Computed values

clausthalite (lead monoselenide), As$_{\mathrm{Pb}}$
functional: DD-RSH-CAM
shortest As–Se bond length, q = +1: 2.46 Å
off-centre displacement of the As atom at charge +1: 0.44 Å